Compound & Space group & System & Method & Remark & Result \\
\hline
Ru(0001) surface carrying 23.8 adsorbed fluorine atoms per nm², with no termination before adsorption & - & reaction F(g) → F(surface), 0.76 nm² slab cell & r2SCAN+rVV10 & this method missed its lab check; a rebuilt layer, which a real surface needn't reach & mean reaction energy between zero coverage and this coverage -3.59 eV \\
amorphous InGaZnO4 & - & Zn atom (bonded to 5 O; to 4 O without the defect; 3.76 Å from the defect) at interstitial H (charge +1; as a hydroxyl; nearest metals Zn at 2.3 Å, In at 2.5 Å, In at 2.6 Å, Ga at 2.8 Å and Zn at 3.0 Å) & HSE06 on r2SCAN geometries & such values missed their lab check; a learned potential made the glass & ⁶⁷Zn quadrupole coupling constant (C_Q) 19.2 MHz \\
intermetallic Al$_{5}$W & P6$_{3}$22 & antisite mixing between the sublattices, chemical long-range order -0.01 on a scale from 0 for random to 1 for ordered, stationary atoms, mean over directions & r2SCAN + Kubo-Greenwood on PBEsol geometries & not checked against measurements; a cell changed shape, which a film might not allow & ρ$_{0}$ 112 μΩ-cm \\
the reaction CCHO* → CCO* + H* on Mo(111) & - & - & optB88-vdW//rev-vdW-DF2 & not checked against measurements & reaction energy for separately adsorbed reactants and products -0.18 eV \\
the gas-phase dissociative electron attachment e⁻ + GeH2Et → GeHEt⁻ + H & - & - & B2GP-PLYP-D3(BJ)//ωB97X-D3(BJ) & not checked against measurements & thermochemical threshold at 0 K 1.56 eV \\
P21/c monoclinic phase of ZrO$_{2}$ with Ga dopants at 6.25% of cation sites and charge-neutralizing O vacancies at 1.56% of sites & - & epitaxially strained to the (111) plane of the polar phase at +3% biaxial strain, in its own lowest-energy orientation, single Zr$_{30}$Ga$_{2}$O$_{63}$ SQS & r2SCAN+rVV10 & - & mass per unit volume 5.895 g/cm3; effective frequency of the polar phonons 320 cm⁻¹ \\
second transition state in the aqueous cleavage of the Si-H bond of Si(GeH3)(SiH3)(OH)-H (a cluster model of SiGe) by OH⁻ & - & 3 further explicit waters, etchant at 1 mol/L, associative path; at this point: Si-H breaks and 2 H transfers & ωB97M-V/SMD//B3LYP-D4 & - & Si-H Wiberg bond order (bond to the leaving group) 0.06; q$_{IAO}$(central Si) 1.09 e; q$_{IAO}$(leaving H) -0.49 e \\
RuCp2 adsorbed on bare rutile SnO2(110) & - & coverage 0.78 per nm², intact & r2SCAN+rVV10 & - & energy cost of deforming the surface to its adsorbed geometry 0.25 eV; deformation energy of the adsorbate 0.13 eV; adsorbate-slab interaction energy, excluding deformation energies -1.68 eV; non-local dispersion part of the adsorption energy -0.55 eV \\
a 5-layer stack of WSe2 in AbA CaC AcA CaC AbA stacking & - & sites lettered from the bottom, anions in capitals & rev-vdW-DF2 & not checked against measurements & interlayer gap d between layers 1 and 2 from the bottom, measured between facing atomic planes 3.186 Å; interlayer gap d between layers 2 and 3 from the bottom, measured between facing atomic planes 3.179 Å; interlayer gap d between layers 3 and 4 from the bottom, measured between facing atomic planes 3.179 Å; interlayer gap d between layers 4 and 5 from the bottom, measured between facing atomic planes 3.186 Å \\
diffusion of the Al self-interstitial in bulk θ-CuAl2 & - & - & r2SCAN meta-GGA & this method missed its lab check; the defect's lowest form includes an antisite, and might come apart & diffusion barrier 0.89 eV \\
interstitial O near the a-HfO$_{2}$/a-InGaZn$_{4}$O$_{7}$ interface & - & 3.3 Å into the amorphous InGaZn4O7 from interface 1, bonded to 1 O + 2 Zn at charge 0, bonded to 1 Hf + 3 Zn at charge -2 & r2SCAN meta-GGA & one site in one model; includes a wider rearrangement of the stack; the defect moves or rebonds away from this site; not converged with the cell's size; its depth differs with its charge; the same calculation in HSE06 missed its lab check & Hubbard U of the defect level, U_eff, with q = -1 as the middle charge state -0.05 eV \\
lanthanum aluminum germanide & I4$_{1}$md & at the r2SCAN equilibrium geometry & DFT (PBEsol) & - & ballistic conductance per unit area across the (001) plane 0.0655 ×10¹⁵ S/m²; ballistic conductance per unit area across the (100) plane 0.0825 ×10¹⁵ S/m²; ballistic conductance per unit area across the (110) plane 0.0854 ×10¹⁵ S/m²; ballistic conductance per unit area across the (101) plane 0.0820 ×10¹⁵ S/m²; ballistic conductance per unit area across the (111) plane 0.0853 ×10¹⁵ S/m² \\
clean W(110) & - & one impact of a neutral 25 eV Ar atom, impact along the surface normal, target point offset 0.1 Å from the center of the largest top-layer opening, initial lateral distances 1.57 and 1.73 Å to top W atoms, substrate temperature 0 K, depths referenced to the highest host atom, positive inward & r2SCAN molecular dynamics & one trajectory, not a mean & total kinetic energy of the slab atoms after 57.6 fs 13.39 eV; total kinetic energy of the slab atoms after 76.3 fs 10.00 eV; total kinetic energy of the slab atoms after 90.8 fs 8.02 eV; total kinetic energy of the slab atoms after 117.9 fs 7.37 eV; total kinetic energy of the slab atoms after 131.3 fs 5.70 eV; total kinetic energy of the slab atoms after 171.4 fs 4.91 eV \\
gas-phase dissociative electron attachment e⁻ + RhCp(C2H4)2 → RhCp(C2H4)⁻ + C2H4 & - & - & B2GP-PLYP-D3(BJ)//ωB97X-D3(BJ) & not checked against measurements & thermochemical threshold at 0 K 0.92 eV \\
H-terminated Si$_{0.5}$Ge$_{0.5}$(100)-(2×1) surface with one H per dimer atom & - & etch step H2O2(g) → H2O (near the surface, with no covalent bond to it) + O (on the site's own Ge and its neighbour Si), with the surface's Ge-Si (the named bond) parted (the first reaction of H2O2 near the Ge-Si dimer bond of (*Si)2(*SiH)GeH), initial bond lengths at one Si site: Si–H 1.49 Å, Si–Ge 2.38, 2.39, 2.44 Å, cell area 1.22 nm² & HSE06-D3(BJ)//r2SCAN+rVV10 with a ωB97M-V cluster correction & r2SCAN+rVV10 missed its lab check on barriers; another bond may react more easily; one random arrangement of the alloy & E(TS) − E(adsorbed state) 1.31 eV; transition state energy with respect to the separated reactants 1.07 eV; energy barrier for the back reaction 5.87 eV; overall barrier (largest rise from any state to a later one) 1.31 eV \\
amorphous indium gallium zinc oxide with an atomic ratio of In:Ga:Zn = 3:1:1 & - & O atom (bonded to 4 In at 2.14 to 2.27 Å), no defects, quench #2 & r2SCAN meta-GGA & such values missed their lab check; a learned potential made the glass & ¹⁷O quadrupole coupling C_Q (eQV_zz/h) 2.94 MHz; quadrupolar asymmetry 0.40 \\